Computed values

Q: What does r2SCAN+rVV10 give for rutile TiO2 ((001) film at -2% biaxial strain, space group P42/mnm) (remark: not checked against measurements)?
A: The average distance from Ti to its bonded neighbors is 1.941 angstrom, the minimum Ti bond distance d_min is 1.931 angstrom, the effective number of neighbours coordinating titanium is 6, the largest titanium shift from the ideal position is 0.00 angstrom and the largest oxygen shift from the ideal position is 0.01 angstrom.

Q: What does r2SCAN+rVV10 give for α-PbO2-structured TiO2 with 4 F replacing O and 1 vacant Ti site for every 8 formula units (lowest arrangement found, stress-free, space group P1) (remark: not checked against measurements; the α-PbO2-type cell's phonons weren't tested)?
A: The average distance from Ti to its bonded neighbors is 1.918 angstrom and the effective number of neighbours coordinating titanium is 5.3.